Calculated properties

Task: estimate the HSE06 on r²SCAN+rVV10 geometries result for TiO$_{2}$ (anatase, 8 f.u. cell, 6 Ge in place of Ti) (one SQS realization, zero-stress geometry, s.g. C2/m) (remark: not checked against measurements).
Answer: computed electronic band gap 4.61 eV

Task: estimate the r²SCAN+rVV10 result for a parallel heterobilayer of SnS$_{2}$ on GaS with AbbA CaB stacking (stacking listed bottom to top, anions in uppercase, layers strained to a common in-plane lattice constant) (remark: not checked against measurements).
Answer: computed electronic band gap 1.21 eV

Task: estimate the r²SCAN+rVV10 result for anatase TiO2 with 4 interstitial H and 1 Ti vacancy in 8 formula units (most stable configuration found, fully relaxed cell, P1 symmetry) (remark: not checked against measurements).
Answer: computed electronic band gap 2.56 eV

Task: estimate the HSE06 on r²SCAN+rVV10 geometries result for Gd/Ta co-substituted Pca2₁ ZrO$_{2}$ (Gd on 3.12% of cation sites, Ta on 3.12% of cation sites) (zero stress, single Zr$_{30}$GdTaO$_{64}$ SQS, lowest-energy unconstrained switching path found, 32 f.u. reversed) (remark: 4f levels left out).
Answer: computed electronic band gap (at the transition state) 5.53 eV

Task: estimate the HSE06 on r²SCAN+rVV10 geometries result for non-polar orthorhombic (Pbcn) HfO2 with Y on 6.25% of the cation sites, compensating vacancies on 1.56% of the O sites and uncompensated vacancies on 3.12% of the O sites (stress-free, Hf$_{30}$Y$_{2}$O$_{61}$ SQS supercell, one configuration) (remark: not checked against measurements; an electronic state is unsure).
Answer: computed electronic band gap (counting any defect levels) 1.44 eV

Q: What does DFT-HSE06 give for polar orthorhombic (Pca21) Hf0.5Zr0.5O2 with S on 6.25% of the anion sites (stress-free, Hf$_{16}$Zr$_{16}$O$_{60}$S$_{4}$ SQS supercell, one configuration) (remark: not checked against measurements)?
A: The computed electronic band gap (counting any defect levels) is 3.78 eV.

Task: estimate the DD-PBE0 on r²SCAN+rVV10 geometries result for Be-doped rock-salt MgO (1 Be replacing Mg in 16 formula units) (monoclinic Cm structure, constrained to the TiN lattice in the (001) film plane) (remark: not checked against measurements).
Answer: computed electronic band gap 7.73 eV

Task: estimate the DFT-PBEsol result for Zn-Si co-doped wurtzite AlN with 8.33% Zn and 8.33% Si on the cation sites (film orientation (0001), +2% biaxial strain, Al$_{40}$Zn$_{4}$Si$_{4}$N$_{48}$ simulation cell, one quasi-random structure) (remark: the same calculation in HSE06 missed its lab check).
Answer: computed electronic band gap (counting any defect levels) 2.91 eV

Task: estimate the DFT-PBEsol result for polar orthorhombic (Pca21) Hf0.5Zr0.5O2 with N on 6.25% of the anion sites and compensating vacancies on 3.12% of the O sites (stress-free, one quasi-random Hf16Zr16O58N4 cell) (remark: not checked against measurements).
Answer: computed electronic band gap (counting any defect levels) 3.30 eV

Task: estimate the HSE06 on r²SCAN+rVV10 geometries result for polar o-ZrO$_{2}$ with 6.25% of the cations replaced by Gd and 1.56% of the O sites left vacant as compensation ((001) epitaxial film, biaxial strain of -3%, alloy modelled by one Zr$_{30}$Gd$_{2}$O$_{63}$ SQS, spatially uniform switching where the spacer layers turn polar and the polar layers turn into spacers) (remark: 4f levels left out).
Answer: computed electronic band gap (at the transition state) 5.36 eV

Task: estimate the DFT (LDA) result for Ce-alloyed polar Pca2₁ HfO$_{2}$ with Ce on 6.25% of cation sites (in-plane lattice fixed to the polar phase's (001) plane at -2% biaxial strain, most stable orientation of this phase, one Hf$_{30}$Ce$_{2}$O$_{64}$ special quasirandom structure) (remark: not checked against measurements).
Answer: computed electronic band gap (counting any defect levels) 2.17 eV

Q: What does HSE06 on r²SCAN+rVV10 geometries give for wurtzite-structure Al$_{0.75}$Sc$_{0.25}$N with 4.17% of its cation sites occupied by Lu (stress-free, single Al$_{34}$Sc$_{12}$Lu$_{2}$N$_{48}$ special quasirandom structure, collective polarization reversal through the hexagonal-BN-like intermediate)?
A: The computed electronic band gap (at the transition state) is 3.03 eV.

Q: What does HSE06 on r²SCAN+rVV10 geometries give for polar o-Hf$_{0.5}$Zr$_{0.5}$O$_{2}$ with 6.25% of the cations replaced by Sc and 1.56% of the O sites left vacant as compensation ((111) thin film, -1% epitaxial strain, one Hf$_{15}$Zr$_{15}$Sc$_{2}$O$_{63}$ SQS supercell, lowest unconstrained path found for ferroelectric switching of 32 f.u.)?
A: The computed electronic band gap (at the transition state) is 5.37 eV.

Q: What does optB86b-vdW give for a stack of WS2, MoS2 and WS2 (bottom to top) in AbA BcB CaC stacking (sites lettered from the bottom, anions in capitals, strained to a common lattice) (remark: not checked against measurements)?
A: The computed electronic band gap is 1.12 eV.

Task: estimate the DFT-HSE06 result for P42/nmc-phase ZrO$_{2}$ whose cation sites are 12.5% Gd and whose anion sites are 6.25% F (stress-free, Zr$_{28}$Gd$_{4}$O$_{60}$F$_{4}$ SQS supercell, one configuration) (remark: not checked against measurements; the tetragonal cell is distorted, and is tetragonal only on average; 4f levels left out).
Answer: computed electronic band gap (counting any defect levels) 5.72 eV

Q: What does DD-PBE0 on r²SCAN+rVV10 geometries give for TiO$_{2}$ in the rutile structure with Zn on 1 of the Ti sites and F on 2 of the O sites in 8 formula units (most stable of the configurations tested, unstressed C2/m structure) (remark: not checked against measurements)?
A: The computed electronic band gap is 3.56 eV.

Q: What does HSE06 on r²SCAN+rVV10 geometries give for polar orthorhombic (Pca21) HfO2 with Si on 6.25% of the cation sites and uncompensated vacancies on 1.56% of the O sites (stress-free, one quasi-random Hf30Si2O63 cell) (remark: not checked against measurements)?
A: The computed electronic band gap (counting any defect levels) is 2.46 eV.

Task: estimate the DFT-r2SCAN result for polar orthorhombic (Pca21) HfO2 with Ta on 6.25% of the cation sites and N on 3.12% of the anion sites (stress-free, one quasi-random Hf30Ta2O62N2 cell) (remark: not checked against measurements).
Answer: computed electronic band gap (counting any defect levels) 4.03 eV

Q: What does HSE06 on r²SCAN+rVV10 geometries give for polar orthorhombic (Pca21) HfO$_{2}$ with 25% Zr on the cation sites, the dopants filling adjacent cation planes in turn, normal to the b axis (Hf$_{24}$Zr$_{8}$O$_{64}$ cell relaxed to zero stress, P reversal in 32 f.u., lowest-energy path obtained with no constraints imposed)?
A: The computed electronic band gap (at the transition state) is 5.79 eV.

Q: What does DFT-PBEsol give for P21/c ZrO$_{2}$ with 12.5% of the cations replaced by Al and 6.25% by Mo (stress-free, Zr$_{26}$Al$_{4}$Mo$_{2}$O$_{64}$ SQS supercell, one configuration) (remark: not checked against measurements)?
A: The computed electronic band gap (counting any defect levels) is 1.98 eV.

Q: What does HSE06 on r²SCAN+rVV10 geometries give for polar orthorhombic (Pca21) Hf0.5Zr0.5O2 with La on 6.25% of the cation sites and compensating vacancies on 1.56% of the O sites (clamped to the polar phase's (111) plane at -2% biaxial strain, in its own lowest orientation, one quasi-random Hf15Zr15La2O63 cell) (remark: not checked against measurements)?
A: The computed electronic band gap (counting any defect levels) is 5.09 eV.

Q: What does DFT (LDA) give for wurtzite-structure Al$_{0.67}$Sc$_{0.33}$N with 2.08% of its cation sites occupied by B (stress-free, Al$_{31}$Sc$_{16}$BN$_{48}$ SQS supercell, one configuration) (remark: the same calculation in HSE06 missed its lab check)?
A: The computed electronic band gap (counting any defect levels) is 2.81 eV.

Q: What does HSE06 on r²SCAN+rVV10 geometries give for a Pbcn-phase HfO$_{2}$ supercell with substitutional doping of 12.5 Al per 100 cations and 6.25 F per 100 anions (stress-free, Hf$_{28}$Al$_{4}$O$_{60}$F$_{4}$ SQS supercell, one configuration) (remark: not checked against measurements)?
A: The computed electronic band gap (counting any defect levels) is 6.43 eV.

Q: What does HSE06 on r²SCAN+rVV10 geometries give for the 90° H-T (head-to-tail) DW with wall plane (011) in Hf$_{0.75}$Zr$_{0.25}$O$_{2}$ (Pca2_1, No. 29) (a twin that exchanges b and c, by the operation (-a,c,b), cations ordered with one Zr in each 12-atom cell) (remark: not checked against measurements)?
A: The computed electronic band gap (of a single domain, on the supercell's k-mesh) is 5.82 eV, the computed electronic band gap (with the walls, on the supercell's k-mesh) is 5.43 eV, the VBM position relative to the single-domain VBM is 0.10 eV, the E$_{c}$ − E$_{c}$(single domain) is -0.28 eV and the size of the potential step across the wall is 0.39 eV.